formula; symmetry; theory; net spin moment [Bohr magnetons per atom]
monoclinic sodium cerium scandium chloride Na2CeScCl8; P2/m, monoclinic; r2SCAN+U; 0.1
tetragonal Sc2Fe5GeB2; P4/mbm, tetragonal; DFT (r2SCAN); 0.7
Sr2LuCrO6; C2/m; r2SCAN+U; 0.1
Ti2FeIrSb2; R3m; DFT (r2SCAN); 0.2